γ-lithium metaborate
functional: HSE06
remark: doubtful: it includes the strain energy of another functional's geometry
heat of formation: -2.53 eV/atom
experiment: LiBO2 (P21/c): formation enthalpy -1032.2 kJ/mol (298.15 K)